Calculated properties

ZnCrF₆ [R3̄], uniaxial strain ∥ [0001]: -1.2% | DFT-HSE06 (remark: without LO-TO splitting) | highest phonon wavenumber at q = 0 (without LO–TO splitting) 672 1/cm
tungsten oxytetrachloride [I4] | rVV10 (remark: without LO-TO splitting) | highest phonon wavenumber at q = 0 (without LO–TO splitting) 770 1/cm
Ag₂Bi₂SeTe₃ [C2/m] | DFT-PBEsol (remark: without LO-TO splitting) | highest phonon wavenumber at q = 0 (without LO–TO splitting) 139 1/cm
PdNi₃Si₄ [Amm2] | SevenNet-0 (machine-learned potential) (remark: without LO-TO splitting) | highest phonon wavenumber at q = 0 (without LO–TO splitting) 398 1/cm
Ga₅Al₂SbAs₆ [R3m] | DFT-PBEsol (remark: without LO-TO splitting) | highest phonon wavenumber at q = 0 (without LO–TO splitting) 368 1/cm
Cs₂ZnF₅ [P4/mmm], +1% (001) biaxial strain | MACE-MPA-0 (machine-learned potential) (remark: without LO-TO splitting) | highest phonon wavenumber at q = 0 (without LO–TO splitting) 439 1/cm
chalcopyrite MgSiAs2 [I-42d], -2% biaxial strain in the (110) plane | DFT-PBEsol (remark: without LO-TO splitting) | highest phonon wavenumber at q = 0 (without LO–TO splitting) 402 1/cm
TiPtO₄ [I4₁md] | DFT-PBEsol (remark: without LO-TO splitting) | highest phonon wavenumber at q = 0 (without LO–TO splitting) 755 1/cm